DFT results

[HSE] SbSiTe₃ (space group R3̄, #148): magnetic moment per atom = 0.0 μB/atom
[r²SCAN] Cu₂Ag₆Zn₃Si₂ (space group Pmma, #51): shear modulus μ = 32 GPa, elastic modulus (E) = 88 GPa
[DD-r²SCANH with spin-orbit coupling] CaAl₂Se₄ (space group Cccm, #66): DD-r²SCANH direct–fundamental gap difference Eg,dir − Eg = 0.17 eV
[B3LYP] GeO2 (space group C2/m): computed min. direct gap = 5.09 eV, density = 4.57 g/cm^3, energy above the convex hull of competing phases = 145 meV per atom; vs measured: GeO2 (rutile, P42/mnm): optical gap = 5.35 eV (direct-allowed transition); GeO2 (tetragonal, P42/mnm): density = 6.239 g/cm³ (298 K)
[GGA-PBEsol] NiRhIn₂ (space group Fm3̄m, #225): shear modulus μ = 30 GPa, elastic modulus (E) = 84 GPa
[an independent-particle absorption spectrum (r²SCAN, shifted to HSE06's gap)] Ge₂O₃Se (space group C2, #5): computed absorption onset relative to the band gap = 0.29 eV, birefringence at 589 nm = 0.331, index of refraction at 589 nm = 1.97
[r²SCAN] Ti2Mo2N3 (space group I4/mmm), (100) surface: surface formation energy = 1.8 J/m²
[phonons at Γ and the response to a field (r²SCAN)] Pt3SeS2 (space group P42/mmc), temperature: 900, bands: hse06, carriers: holes, doping: 19: ε_static as supplied to AMSET = 14.5, polar phonon effective energy ħω_eff = 13 meV
[r²SCAN, from the optical spectrum] MgTi₃N₄ (space group Pm3̄m, #221): conduction-electron plasma energy = 5.59 eV
[r²SCAN] LuSn3 (space group Cmcm): incompressibility = 64 GPa
[Boltzmann equation in r²SCAN+rVV10] ordered Cs₀.₅K₀.₅InSb₄ (space group Pmn2₁, #31): ratio of coherence conductivity κc to total lattice thermal conductivity κL at 300 K (BTE with the r2SCAN functional) = 7.00 %, max-to-min anisotropy ratio of the phonon thermal conductivity at 300 K from r²SCAN BTE calculations = 4.52, 300 K lattice thermal conductivity (LTC) in the lowest-κ direction from r2SCAN Boltzmann transport calculations = 0.52 W/m-K, average phonon linewidth-to-frequency ratio at 300 K from the Boltzmann transport equation with r2SCAN = 1.60 %, κl,avg (300 K, phonon BTE, r2SCAN) = 1.15 W/m-K
[r²SCAN+U] Fe3OF5 (space group Cmmm), temperature: 300, grain: 50 (remark: without scattering by spins): lattice thermal conductivity along the most conductive direction at 300 K (BTE, r2SCAN+U) = 6.63 W/m-K, average κL at 300 K without isotope scattering (r2SCAN+U, phonon BTE) = 6.31 W/m-K, r2SCAN+U phonon thermal conductivity in the a direction at 300 K from Boltzmann transport theory = 6.63 W/m-K, lattice contribution to the thermal conductivity along b at 300 K (Peierls–Boltzmann equation, r2SCAN with a Hubbard U correction) = 5.79 W/m-K, κph ∥ c (300 K, BTE, r2SCAN with Hubbard U) = 6.47 W/m-K